| Formula | Case | Functional | Remark | Result |
|---|---|---|---|---|
| germanium (Ge) | vacancy-B pair (V_Ge–B_Ge), spin-polarized, total moment 0 μB at charge state -1 and 1 μB at charge state -2 | HISS + one-dimensional multiphonon theory with HSE06 coupling | the spin is unsure; the pair isn't bound at some charges; from an extrapolated curve; other routes probably dominate; such values missed their lab check badly, and real capture can be far faster | σn(T = 300 K) for direct multiphonon capture of an electron at a defect of charge -1 7.7e-20 cm² |
| HCOOH(ads) → CHOH(ads) + O(ads) on Mo(110) at a CH2CHCHCH2 precoverage of 1.8 nm⁻² | lateral cell area: 1.12 nm² | optB88-vdW//rev-vdW-DF2 | the same calculation in rev-vdW-DF2 missed its lab check on clean surfaces' barriers; the layer has a lower arrangement that the search missed; the barrier may be too high, as the path starts above the reactants' lowest state | Ea from the adsorbed reactant 0.42 eV; reverse reaction barrier with respect to separately adsorbed products 1.53 eV; change in transition-state energy from the clean surface, with both energies relative to the gas 0.09 eV |